Simulation summary

DFT (PBE) gives BC2N (No. 25) (uniaxial strain ∥ [010]: +4.5%) an E(ε) − E(0) of 28.90 meV/atom and a uniaxial stress (tension positive) of 33.31 GPa.
DFT (PBEsol) predicts that ZrHfSiO6 (No. 3) (uniaxial strain ∥ [010]: +1.5%) has an E(ε) − E(0) of 0.615 meV/atom and a uniaxial stress (tension positive) of 0.678 GPa.
DFT (PBEsol) predicts that silica (SiO2) (No. 33) (+1.5% shear deformation between [100] and [010]) has an E(ε) − E(0) of 0.339 meV/atom and a shearing stress of 0.582 GPa.
rigid-ion Morse (force field) gives Ba2TiSnO6 (No. 123) (biaxially strained by -0.8% in the (100) plane) an E(ε) − E(0) of 1.443 meV/atom and a mean biaxial stress (tension positive) of -2.184 GPa.
DFT (PBEsol) gives ordered Sn1.5Ge1.5N4 (No. 146) (biaxially strained by -0.8% in the (0001) plane) an E(ε) − E(0) of 1.464 meV/atom and a mean biaxial stress (tension positive) of -2.019 GPa.
DFT (PBE) gives magnesium tin nitride (MgSnN2) (No. 160) (uniaxial strain ∥ [0001]: +3%) an E(ε) − E(0) of 7.718 meV/atom and a uniaxial stress (tension positive) of 5.717 GPa.
PET-MAD-S 1.6+D3(BJ) (machine-learned potential) gives ordered AgCl0.25I0.75 (No. 156) (+2% [11-20] uniaxial strain, lateral dimensions fixed) an E(ε) − E(0) of 1.057 meV/atom and a uniaxial stress (tension positive) of 0.578 GPa.
PET-OMat-S (machine-learned potential) predicts that potassium chromite (KCrO2) (No. 12) (biaxially strained by +1% in the (100) plane) has an E(ε) − E(0) of 1.563 meV/atom and a mean biaxial stress (tension positive) of 1.958 GPa.
PET-OMat-S (machine-learned potential) predicts that Co3NiSi4 (P21) (+4.5% biaxial strain in the (100) plane, other dimensions held) has an E(ε) − E(0) of 57.20 meV/atom and a mean biaxial stress (tension positive) of 16.08 GPa.
RPBE gives B2 rubidium chloride (+3.6% [110] uniaxial strain, lateral dimensions fixed) an E(ε) − E(0) of 2.929 meV/atom and a uniaxial stress (tension positive) of 0.725 GPa.
EAM (force field) gives Co2Ni (No. 8) (uniaxial strain ∥ [001]: +2%) an E(ε) − E(0) of 1.736 meV/atom and a uniaxial stress (tension positive) of 2.231 GPa.
PBE+D3(BJ) gives BiTeCl (P63mc) (+2% biaxial strain in the (0001) plane, other dimensions held) an E(ε) − E(0) of 5.149 meV/atom and a mean biaxial stress (tension positive) of 1.286 GPa.